Calculated properties

Within PBEsol, AsFe5 (Cmmm) is found to have a wavenumber of the lowest-lying optical phonon at the Brillouin zone centre (negative if imaginary) of 97.71 cm⁻¹.
Ge2Rh4Y (P42/mnm) was studied in PBEsol, where its wavenumber of the lowest-lying optical phonon at the Brillouin zone centre (negative if imaginary) equals 83.25 cm⁻¹.
Al2AuTi3 (Cmmm) was studied in PBEsol, where its wavenumber of the lowest-lying optical phonon at the Brillouin zone centre (negative if imaginary) equals 122.5 cm⁻¹.
ordered In0.5Ga0.5Sb (Pmc21) was studied in PET-MAD-S 1.6 (machine-learned potential), where its wavenumber of the lowest-lying optical phonon at the Brillouin zone centre (negative if imaginary) equals 37.72 cm⁻¹.
Within MEAM (force field), Co2Fe2Mn3 (R-3m) is found to have a wavenumber of the lowest-lying optical phonon at the Brillouin zone centre (negative if imaginary) of 46.87 cm⁻¹.
Mo4Ta4W3 (C2/m) was studied in EAM (force field), where its wavenumber of the lowest-lying optical phonon at the Brillouin zone centre (negative if imaginary) equals 55.07 cm⁻¹.
Within PET-MAD-S 1.6 (machine-learned potential), B6Nb2Sc (P6/mmm) is found to have a wavenumber of the lowest-lying optical phonon at the Brillouin zone centre (negative if imaginary) of 223.4 cm⁻¹.
SbSc2Te (P4/mmm) was studied in PET-OMAD-S (machine-learned potential), where its wavenumber of the lowest-lying optical phonon at the Brillouin zone centre (negative if imaginary) equals 41.51 cm⁻¹.
CuAl11 (C2/m) was studied in EAM (force field), where its wavenumber of the lowest-lying optical phonon at the Brillouin zone centre (negative if imaginary) equals 74.48 cm⁻¹.
Within PBEsol, Sr3In2Sn2 (Immm) is found to have a wavenumber of the lowest-lying optical phonon at the Brillouin zone centre (negative if imaginary) of 33.43 cm⁻¹.
Within PET-MAD-S 1.6 (machine-learned potential), Au6ScZr2 (C2/m) is found to have a wavenumber of the lowest-lying optical phonon at the Brillouin zone centre (negative if imaginary) of 32.43 cm⁻¹.
Within vdW-DF2, RhPCl2 (P3m1) is found to have a wavenumber of the lowest-lying optical phonon at the Brillouin zone centre (negative if imaginary) of 94.44 cm⁻¹.
Within PBEsol, Sc3AuIn2 (P4/mmm) is found to have a wavenumber of the lowest-lying optical phonon at the Brillouin zone centre (negative if imaginary) of 60.76 cm⁻¹.
InSSbSn (R3m) was studied in PET-MAD-S 1.6 (machine-learned potential), where its wavenumber of the lowest-lying optical phonon at the Brillouin zone centre (negative if imaginary) equals 47.61 cm⁻¹.
Ga12Mg (Im-3) was studied in PET-OMat-S (machine-learned potential), where its wavenumber of the lowest-lying optical phonon at the Brillouin zone centre (negative if imaginary) equals -37.75 cm⁻¹.
AuRh2Y2 (P4/mbm) was studied in MACE-MPA-0 (machine-learned potential), where its wavenumber of the lowest-lying optical phonon at the Brillouin zone centre (negative if imaginary) equals 50.81 cm⁻¹.
PtRh2 (I4/mmm) was studied in MACE-MPA-0 (machine-learned potential), where its wavenumber of the lowest-lying optical phonon at the Brillouin zone centre (negative if imaginary) equals 117.8 cm⁻¹.
CoFe2Mn (Pmm2) was studied in MEAM (force field), where its wavenumber of the lowest-lying optical phonon at the Brillouin zone centre (negative if imaginary) equals 63.00 cm⁻¹.
PdZn5 (P-62m) was studied in PET-OMAD-S (machine-learned potential), where its wavenumber of the lowest-lying optical phonon at the Brillouin zone centre (negative if imaginary) equals 87.44 cm⁻¹.
Co5NiPt6 (Immm) was studied in EAM (force field), where its wavenumber of the lowest-lying optical phonon at the Brillouin zone centre (negative if imaginary) equals 71.22 cm⁻¹.
Within MACE-MPA-0 (machine-learned potential), GeLaTa (P4/nmm) is found to have a wavenumber of the lowest-lying optical phonon at the Brillouin zone centre (negative if imaginary) of 69.44 cm⁻¹.
Within PET-MAD-S 1.6 (machine-learned potential), Ag2AsSe3 (Imm2) is found to have a wavenumber of the lowest-lying optical phonon at the Brillouin zone centre (negative if imaginary) of 38.45 cm⁻¹.
Au2PdZn6 (C2/m) was studied in PBEsol, where its wavenumber of the lowest-lying optical phonon at the Brillouin zone centre (negative if imaginary) equals 69.61 cm⁻¹.
Within PBEsol, Mo2Nb3W (Cmmm) is found to have a wavenumber of the lowest-lying optical phonon at the Brillouin zone centre (negative if imaginary) of 120.3 cm⁻¹.
Within PBEsol, Al3Mn4Ta (P4/mmm) is found to have a wavenumber of the lowest-lying optical phonon at the Brillouin zone centre (negative if imaginary) of 97.33 cm⁻¹.
Sc4Zr (I4/m) was studied in PBEsol, where its wavenumber of the lowest-lying optical phonon at the Brillouin zone centre (negative if imaginary) equals 121.2 cm⁻¹.
AuIn4PdSr2 (Amm2) was studied in PBEsol, where its wavenumber of the lowest-lying optical phonon at the Brillouin zone centre (negative if imaginary) equals 63.30 cm⁻¹.
Within PET-OMAD-S (machine-learned potential), Al4CuPdY2 (Amm2) is found to have a wavenumber of the lowest-lying optical phonon at the Brillouin zone centre (negative if imaginary) of 108.0 cm⁻¹.
Ir3Mg2Zn6 (C2/m) was studied in PBEsol, where its wavenumber of the lowest-lying optical phonon at the Brillouin zone centre (negative if imaginary) equals 57.47 cm⁻¹.
AgHfZr (I4mm) was studied in PBEsol, where its wavenumber of the lowest-lying optical phonon at the Brillouin zone centre (negative if imaginary) equals 111.8 cm⁻¹.
Within PBEsol, Pd8Pt2Rh (C2/m) is found to have a wavenumber of the lowest-lying optical phonon at the Brillouin zone centre (negative if imaginary) of 93.79 cm⁻¹.
CoGa2Mg (P21/c) was studied in SevenNet-l3i5 (machine-learned potential), where its wavenumber of the lowest-lying optical phonon at the Brillouin zone centre (negative if imaginary) equals 57.95 cm⁻¹.